When FeB-type MnB (-2% (100) biaxial strain) is calculated with TM, the D(E) averaged from about 0.2 eV below to about 0.2 eV above E$_F$ is 0.464 states/eV per atom, the spin polarization near E$_F$ is 32.79 % and the maximum atom-resolved spin moment is 1.980 μB.
When Ga$_3$BNSb$_3$ (#8) is calculated with r2SCAN, the D(E) averaged from about 0.2 eV below to about 0.2 eV above E$_F$ is 0.214 states/eV per atom.
We ran HSE06 on Mg$_2$Pt$_4$Pd$_2$B (#139) and found that its D(E) averaged from about 0.2 eV below to about 0.2 eV above E$_F$ is 0.254 states/eV per atom.
When Sr$_2$CuZnO$_4$ (#123) (+2% biaxial strain in (001), no Poisson relaxation) is calculated with r2SCAN+D4, the D(E) averaged from about 0.2 eV below to about 0.2 eV above E$_F$ is 0.090 states/eV per atom, the E$_{strain}$ is 8.742 meV atom⁻¹ and the mean biaxial stress (tension positive) is 4.244 GPa.
We ran r2SCAN on Hf$_4$SiC$_2$P (#187) and found that its D(E) averaged from about 0.2 eV below to about 0.2 eV above E$_F$ is 0.296 states/eV per atom.
We ran LDA on 4H-Ag (#194) and found that its D(E) averaged from about 0.2 eV below to about 0.2 eV above E$_F$ is 0.266 states/eV per atom and its Fermi-surface average of v$_F$ is 13.65 10⁵ m/s.
When Sc$_2$HfCu (#123) is calculated with MS2, the D(E) averaged from about 0.2 eV below to about 0.2 eV above E$_F$ is 1.033 states/eV per atom and the Fermi-surface average of v$_F$ is 2.757 10⁵ m/s.
We ran r2SCAN+D3(BJ) on La2AgSi (Fm-3m) and found that its D(E) averaged from about 0.2 eV below to about 0.2 eV above E$_F$ is 0.917 states/eV per atom and its Fermi-surface average of v$_F$ is 2.535 10⁵ m/s.
When Hf$_2$NbAlC$_4$ (#47) (with the lattice vectors of Hf$_2$ZrAlC$_4$) is calculated with PBEsol, the D(E) averaged from about 0.2 eV below to about 0.2 eV above E$_F$ is 0.147 states/eV per atom.
When Hf2Mo (I4/mmm) is calculated with LDA (VWN), the D(E) averaged from about 0.2 eV below to about 0.2 eV above E$_F$ is 1.441 states/eV per atom and the Fermi-surface average of v$_F$ is 3.189 10⁵ m/s.
We ran r2SCAN on NiAlPSe (#160) and found that its D(E) averaged from about 0.2 eV below to about 0.2 eV above E$_F$ is 0.822 states/eV per atom and its Fermi-surface average of v$_F$ is 3.865 10⁵ m/s.
When ZrMo2SiC4 (P3m1) is calculated with LDA, the D(E) averaged from about 0.2 eV below to about 0.2 eV above E$_F$ is 0.345 states/eV per atom.
When Sn$_7$C (#6) is calculated with SCAN, the D(E) averaged from about 0.2 eV below to about 0.2 eV above E$_F$ is 0.209 states/eV per atom.
We ran MS0 on Nb$_3$IrNi$_2$ (#123) (with the lattice vectors of Nb$_3$IrPt$_2$) and found that its D(E) averaged from about 0.2 eV below to about 0.2 eV above E$_F$ is 0.953 states/eV per atom.
We ran HSEsol on ZnY$_3$N (#221) (with the lattice vectors of MgY$_3$N) and found that its D(E) averaged from about 0.2 eV below to about 0.2 eV above E$_F$ is 0.699 states/eV per atom.
When AuZn$_2$Al$_6$ (#189) is calculated with OFR2, the D(E) averaged from about 0.2 eV below to about 0.2 eV above E$_F$ is 0.265 states/eV per atom.